Simulation summary

Experiment gives LiBO2 (P21/c) a density of 2.18 g/cm³. At the r²SCAN level, LiBO2 in Cmc21 shows a ρ_calc of 2.99 g cm⁻³ and an E_coh per atom of 5.86 eV atom⁻¹.
At the r²SCAN level, Re₂Ni₃Ge in P3̄m1, #164 shows a ρ_calc of 13.61 g cm⁻³, an E_coh per atom of 5.45 eV atom⁻¹ and a DOS at the Fermi level of 0.82 per eV per atom.
At the GGA-PBEsol level, Co₃PtH in Pm3̄m, #221 shows a ρ_calc of 12.82 g cm⁻³ and a DOS at the Fermi level of 0.87 per eV per atom.
At the r2SCAN+rVV10 level, FeO(OH)·2H₂O in P2₁, #4 shows a ρ_calc of 2.22 g cm⁻³, a decomposition energy (negative if stable) of 73 meV/atom and an E_coh per atom of 3.96 eV atom⁻¹.
At the r2SCAN+U level, NaTeO₂Cl in Cmcm, #63 shows a ρ_calc of 4.29 g cm⁻³ and a decomposition energy (negative if stable) of 11 meV/atom.
In experiments on Cu2ZnGeSe4 (I-42m), the density is 5.54 g/cm³ (tetragonal stannite, calculated from X-ray cell). At the r²SCAN level, stannite copper zinc germanium selenide in I4̄2m, #121 shows a ρ_calc of 5.54 g cm⁻³ and an E_coh per atom of 3.34 eV atom⁻¹.
According to r²SCAN, 6H-perovskite Ba₃YRu₂O₉ has a ρ_calc of 6.42 g cm⁻³, a decomposition energy (negative if stable) of -4 meV/atom and an E_coh per atom of 5.75 eV atom⁻¹.
When Na2Cu4S3 (C2/m) is measured, the density is 4.45 g/cm³ (Ag4K2S3 type, single crystal, directly measured density). At the GGA-PBE level, Na₂Cu₄S₃ in C2/m, #12 shows a ρ_calc of 4.33 g cm⁻³, a decomposition energy (negative if stable) of 18 meV/atom, an E_coh per atom of 3.34 eV atom⁻¹ and a DOS at the Fermi level of 0.02 per eV per atom.
According to r²SCAN, Y3CHSe2 in R3m has a ρ_calc of 5.54 g cm⁻³, a decomposition energy (negative if stable) of 10 meV/atom and an E_coh per atom of 5.42 eV atom⁻¹.
At the r²SCAN level, cesium tantalate in C2/m, #12 shows a ρ_calc of 6.76 g cm⁻³ and an E_coh per atom of 6.28 eV atom⁻¹.
In the lab, NdFeO3 (orthorhombic, Pnma) shows a density of 7.01 g/cm³. At the r²SCAN level, neodymium orthoferrite in R3̄c, #167 shows a ρ_calc of 7.00 g cm⁻³ and a decomposition energy (negative if stable) of 22 meV/atom.
According to optB86b-vdW, mercury(II) bromide iodide in Cmc2₁, #36 has a ρ_calc of 6.30 g cm⁻³ and a decomposition energy (negative if stable) of 4 meV/atom.
At the GGA-PBE level, TiNb in Pm-3m shows a ρ_calc of 6.70 g cm⁻³, a decomposition energy (negative if stable) of 81 meV/atom, an E_coh per atom of 6.05 eV atom⁻¹ and a DOS at the Fermi level of 2.16 per eV per atom.
At the r2SCAN+D4 level, yttrium monobromide in P2₁/m, #11 shows a ρ_calc of 4.64 g cm⁻³, a decomposition energy (negative if stable) of 39 meV/atom and a DOS at the Fermi level of 0.33 per eV per atom.
Measurements on LaTe2 (P4/nmm) find a density of 6.82 g/cm³ (Fe2As structure). At the GGA-PBE level, LaTe2 in P4/nmm shows a ρ_calc of 6.76 g cm⁻³, a decomposition energy (negative if stable) of -18 meV/atom, an E_coh per atom of 4.42 eV atom⁻¹ and a DOS at the Fermi level of 0.23 per eV per atom.
According to r2SCAN+rVV10, Ca4InBr2Cl in Cmmm has a ρ_calc of 3.37 g cm⁻³, an E_coh per atom of 3.34 eV atom⁻¹ and a DOS at the Fermi level of 0.437 per eV per atom.